Calculated properties

r2SCAN with semicore states gives a Ga atom (bonded to 5 O at 1.87 to 2.14 Å) in amorphous Ga2O3 (sample 3, generated by quenching, no defect introduced) (remark: such values missed their lab check; a learned potential made the glass) a nuclear quadrupole coupling constant C_Q of ⁷¹Ga of -19.4 MHz.
r2SCAN with semicore states predicts that a Ga atom (bonded to 4 O at 1.84 to 1.90 Å) in low-density amorphous InGaZnO4 (4.75 g/cm³) (sample 2, generated by quenching, no defect introduced) (remark: such values missed their lab check; a learned potential made the glass) has a nuclear quadrupole coupling constant C_Q of ⁷¹Ga of 16.5 MHz.
r2SCAN with semicore states predicts that a Ga atom (bonded to 4 O at 1.84 to 1.91 Å) in amorphous multicomponent oxide with In, Ga and Zn cations in a mole ratio of 1:3:2 (sample 3, generated by quenching, no defect introduced) (remark: such values missed their lab check; a learned potential made the glass) has a nuclear quadrupole coupling constant C_Q of ⁷¹Ga of 9.4 MHz.
HSE06 on r2SCAN geometries gives a Ga atom (bonded to 4 O; 3.88 Å from the defect) at an O vacancy (charge 0; the missing O was bonded to 2 In and 1 Ga; nearest metals In at 2.2 Å, In at 2.3 Å, Ga at 2.9 Å, In at 3.0 Å and Zn at 3.4 Å) in amorphous multicomponent oxide with In, Ga and Zn cations in a mole ratio of 2:3:1 (remark: such values missed their lab check; a learned potential made the glass; it may ionize in a larger cell) a nuclear quadrupole coupling constant C_Q of ⁷¹Ga of -7.6 MHz.
r2SCAN with semicore states predicts that a Ga atom (bonded to 4 O at 1.80 to 1.86 Å) in amorphous InGaO_x (In/Ga = 1/1) (sample 1, generated by quenching, no defect introduced) (remark: such values missed their lab check; a learned potential made the glass) has a nuclear quadrupole coupling constant C_Q of ⁷¹Ga of -22.8 MHz.
HSE06 on r2SCAN geometries predicts that a Ga atom (bonded to 4 O; to 5 O without the defect; 3.21 Å from the defect) at interstitial H (charge +1; as a hydroxyl; nearest metals Zn at 2.4 Å, Ga at 2.4 Å, In at 2.4 Å, Ga at 2.8 Å and In at 2.8 Å) in amorphous multicomponent oxide with In, Ga and Zn cations in a mole ratio of 1:2:1 (remark: such values missed their lab check; a learned potential made the glass) has a nuclear quadrupole coupling constant C_Q of ⁷¹Ga of 25.8 MHz.
LAK on r2SCAN geometries gives a Ga atom (bonded to 5 O at 1.88 to 2.08 Å) in amorphous InGaO_x (In/Ga = 1/2) (sample 2, generated by quenching, no defect introduced) (remark: such values missed their lab check; a learned potential made the glass) a nuclear quadrupole coupling constant C_Q of ⁷¹Ga of -14.5 MHz.
r2SCAN gives a Ga atom (bonded to 4 O; 3.26 Å from the defect) at interstitial H (charge -1; as a hydroxyl; nearest metals Zn at 2.4 Å, Zn at 2.5 Å, Ga at 2.5 Å, Ga at 2.8 Å and In at 3.2 Å) in amorphous multicomponent oxide with In, Ga and Zn cations in a mole ratio of 1:1:4 (remark: such values missed their lab check; a learned potential made the glass; it may ionize in a larger cell; metals trap two of the electrons, and in HSE06 such forms are almost never as stable as charge +1; includes a lasting rearrangement of the glass) a nuclear quadrupole coupling constant C_Q of ⁷¹Ga of -9.5 MHz and an electric field gradient asymmetry parameter of 0.24.
r2SCAN predicts that a Ga atom (bonded to 5 O; 3.30 Å from the defect) at interstitial H (charge -1; as H on metal; nearest metals Zn at 1.7 Å, Zn at 1.8 Å, In at 2.1 Å, In at 3.1 Å and In at 3.3 Å) in amorphous multicomponent oxide with In, Ga and Zn cations in a mole ratio of 2:1:1 (remark: such values missed their lab check; a learned potential made the glass; usually not the lowest form at this charge) has a nuclear quadrupole coupling constant C_Q of ⁷¹Ga of 17.3 MHz and an electric field gradient asymmetry parameter of 0.15.
r2SCAN predicts that a Ga atom (bonded to 5 O at 1.91 to 1.99 Å) in amorphous Ga-Zn oxide (Ga:Zn = 2:1) (defect-free, quenched sample 2) (remark: such values missed their lab check; a learned potential made the glass; the sign means little, as η is near 1) has a nuclear quadrupole coupling constant C_Q of ⁷¹Ga of -9.9 MHz and an electric field gradient asymmetry parameter of 0.93.
r2SCAN predicts that a Ga atom (bonded to 5 O; 3.97 Å from the defect) at interstitial H (charge -1; as a hydroxyl; nearest metals Ga at 2.4 Å, In at 2.6 Å, In at 2.6 Å, Ga at 2.8 Å and In at 2.9 Å) in amorphous InGaO_x (In/Ga = 2/1) (remark: such values missed their lab check; a learned potential made the glass; metals trap two of the electrons, and in HSE06 such forms are almost never as stable as charge +1) has a nuclear quadrupole coupling constant C_Q of ⁷¹Ga of -5.0 MHz and an electric field gradient asymmetry parameter of 0.33.
LAK on r2SCAN geometries gives a Ga atom (bonded to 4 O; 3.73 Å from the defect) at an O vacancy (charge +2; the missing O was bonded to 2 In and 1 Ga; nearest metals In at 2.5 Å, In at 2.6 Å, Ga at 2.9 Å, Ga at 3.1 Å and In at 3.5 Å) in amorphous InGaO_x (In/Ga = 3/1) (remark: such values missed their lab check; a learned potential made the glass; the sign means little, as η is near 1) a nuclear quadrupole coupling constant C_Q of ⁷¹Ga of -7.1 MHz.
HSE06 on r2SCAN geometries predicts that a Ga atom (bonded to 5 O at 1.81 to 2.15 Å) in amorphous Ga-Zn oxide (Ga:Zn = 1:2) (defect-free, quenched sample 2) (remark: such values missed their lab check; a learned potential made the glass; the sign means little, as η is near 1) has a nuclear quadrupole coupling constant C_Q of ⁷¹Ga of 28.8 MHz.
LAK on r2SCAN geometries predicts that a Ga atom (bonded to 5 O at 1.85 to 2.30 Å) in amorphous multicomponent oxide with In, Ga and Zn cations in a mole ratio of 4:1:1 (sample 1, generated by quenching, no defect introduced) (remark: such values missed their lab check; a learned potential made the glass; the sign means little, as η is near 1) has a nuclear quadrupole coupling constant C_Q of ⁷¹Ga of -18.0 MHz.
r2SCAN with semicore states predicts that a Ga atom (bonded to 4 O at 1.84 to 1.91 Å) (the lower in coupling of 2 such) in amorphous In-Ga-Zn oxide (In:Ga:Zn = 1:3:6) (defect-free, quenched sample 3) (remark: such values missed their lab check; a learned potential made the glass) has a nuclear quadrupole coupling constant C_Q of ⁷¹Ga of -4.9 MHz.
HSE06 on r2SCAN geometries predicts that a Ga atom (bonded to 4 O at 1.84 to 1.89 Å) (the higher in coupling of 2 such) in amorphous multicomponent oxide with In, Ga and Zn cations in a mole ratio of 2:2:1 (sample 4, generated by quenching, no defect introduced) (remark: such values missed their lab check; a learned potential made the glass) has a nuclear quadrupole coupling constant C_Q of ⁷¹Ga of 12.0 MHz.